DFT results

Within HSE06, a Ca–Cl defect pair (CaGa–ClO) in monoclinic gallium sesquioxide (charge +2, spin 1, on the Ga site with 4 O at a mean 1.84 Å and the O site with 3 Ga at a mean 1.91 Å, about C1 symmetry, nucleus: O with 3 Ga at 1.89 to 2.04 Å, 5.38 Å from the atom with the most spin) is found to have a net p spin on the atom (in its PAW sphere) of 0.468 electrons. A Ga–vacancy defect pair (GaHf–VO) in ordered Hf0.5Zr0.5O2 [Pc, #7] (polar orthorhombic phase, Hf and Zr in alternate (001) planes, charge 0, spin 1/2, on the O site with 2 Hf and 1 Zr at a mean 2.11 Å, about C1 symmetry, nucleus: O with 1 Ga at 1.99 Å and 2 Zr at 2.01 to 2.13 Å, 1.99 Å from the atom with the most spin) was studied in HSE06 (remark: this charge is never the stable one), where its net p spin on the atom (in its PAW sphere) equals 0.029 electrons. Within HSE06, a Sn–Zn defect pair (SnIn–ZnIn) in bixbyite diindium trioxide [Ia-3, #206] (charge +1, spin 1/2, on the In site with 6 O at a mean 2.19 Å and the In site with 6 O at a mean 2.19 Å, about C1 symmetry, nucleus: O with 4 In at 2.15 to 2.29 Å, 2.66 Å from the atom with the most spin) (remark: a lower, rearranged state exists) is found to have a net p spin on the atom (in its PAW sphere) of 0.080 electrons. La-site Fe (FeLa) in A-lanthanum sesquioxide (charge 0, spin 5/2, about C3v symmetry, nucleus: O with 1 Fe at 1.90 Å and 3 La at 2.51 to 2.59 Å, 1.9 Å from the atom with the most spin, mean of 3 alike) was studied in HSE06, where its net p spin on the atom (in its PAW sphere) equals 0.149 electrons. Zr-site Cd (CdZr) in monoclinic zirconium(IV) oxide [P21/c, #14] (charge -1, spin 1/2, about C1 symmetry, nucleus: O with 3 Zr at 2.08 to 2.17 Å and 1 O at 2.39 Å, 2.39 Å from the atom with the most spin) was studied in HSE06 (remark: this charge is never the stable one), where its net p spin on the atom (in its PAW sphere) equals 0.162 electrons. Within HSE06, an Al–H defect pair (Al_Mg–H_i) in MgO (magnesium monoxide) (charge +1, spin 1/2, about Cs symmetry, nucleus: O with 1 H at 1.91 Å and 6 Mg at 2.06 to 2.18 Å, 1.91 Å from the atom with the most spin, mean of 2 alike) (remark: this charge is never the stable one) is found to have a net p spin on the atom (in its PAW sphere) of 0.105 electrons. Within HSE06, Al on Si's site next to S on O's site in alpha-quartz SiO2 [P3221] (charge +2, spin 1/2, about C1 symmetry, nucleus: O with 2 Si at 1.62 to 1.63 Å, 2.85 Å from the atom with the most spin) is found to have a net p spin on the atom (in its PAW sphere) of 0.019 electrons. A Zr–O defect pair (Zr_Hf–O_i) in m-hafnium(IV) oxide (charge +1, spin 1/2, about C1 symmetry, nucleus: O with 3 Hf at 2.05 to 2.13 Å and 1 O at 2.29 Å, 2.29 Å from the atom with the most spin) was studied in HSE06 (remark: this charge is never the stable one), where its net p spin on the atom (in its PAW sphere) equals 0.090 electrons. Mg on Al's site next to a vacancy of N in wurtzite AlN [P63mc] (charge +1, spin 1/2, about Cs symmetry, nucleus: N with 4 Al at 1.84 to 1.92 Å, 1.84 Å from the atom with the most spin, mean of 2 alike) was studied in HSE06, where its net p spin on the atom (in its PAW sphere) equals 0.015 electrons. Si on B's site next to a vacancy of B in h-BN [P63/mmc] (at the measured lattice, charge -3, spin 1/2, about C1 symmetry, nucleus: N with 2 B at 1.38 to 1.39 Å, 2.56 Å from the atom with the most spin) was studied in HSE06, where its net p spin on the atom (in its PAW sphere) equals 0.011 electrons. Within HSE06, Hf on Al's site next to interstitial H in θ-Al2O3 [C2/m] (charge -1, spin 1/2, on the Al site with 6 O at a mean 1.93 Å, about Cs symmetry, nucleus: O with 3 Al at 1.79 Å, 3.27 Å from the atom with the most spin) is found to have a net p spin on the atom (in its PAW sphere) of 0.006 electrons. Within HSE06, an Ag–Mg defect pair (AgZn–MgZn) in ZnO (zinc monoxide) (charge 0, spin 1/2, about C1 symmetry, nucleus: O with 1 Mg at 1.92 Å, 2 Zn at 1.97 to 1.99 Å and 1 Ag at 2.09 Å, 2.09 Å from the atom with the most spin) is found to have a net p spin on the atom (in its PAW sphere) of 0.122 electrons. A F–F defect pair (FO–FO) in α-quartz germanium(IV) oxide [P3121, #152] (charge -1, spin 1/2, about C1 symmetry, nucleus: O with 2 Ge at 1.72 to 1.82 Å, 1.82 Å from the atom with the most spin, the lower in isotropic coupling's size of 2 such) was studied in HSE06 (remark: this charge is never the stable one), where its net p spin on the atom (in its PAW sphere) equals 0.040 electrons. Substitutional Be (BeSi) in Si (elemental silicon) (charge -1, spin 1/2, about Cs symmetry, nucleus: Be with 4 Si at 2.20 to 2.33 Å, part of the defect, 2.33 Å from the atom with the most spin) was studied in HSE06 (remark: probably depends on the cell's size), where its net p spin on the atom (in its PAW sphere) equals 0.046 electrons. Hf-site Mn (MnHf) in hafnon (hafnium(IV) silicate) (charge -2, spin 5/2, about D2d symmetry, nucleus: O with 1 Si at 1.60 Å, 1 Hf at 2.03 Å and 1 Mn at 2.42 Å, 2.42 Å from the atom with the most spin, mean of 4 alike) was studied in HSE06, where its net p spin on the atom (in its PAW sphere) equals 0.014 electrons. Within HSE06, a Ga–Sb defect pair (GaSn–SbSn) in rutile tin(IV) oxide (charge +1, spin 1/2, about Cs symmetry, nucleus: O with 1 Ga at 1.99 Å and 2 Sn at 2.07 Å, 2.8 Å from the atom with the most spin, mean of 2 alike) is found to have a net p spin on the atom (in its PAW sphere) of 0.022 electrons. An Al–P defect pair (AlSi–PSi) in sinoite (disilicon dinitride oxide) (charge -1, spin 1/2, about C1 symmetry, nucleus: N with 2 Si at 1.69 to 1.70 Å and 1 P at 1.89 Å, 1.89 Å from the atom with the most spin) was studied in HSE06 (remark: this charge is never the stable one), where its net p spin on the atom (in its PAW sphere) equals 0.131 electrons.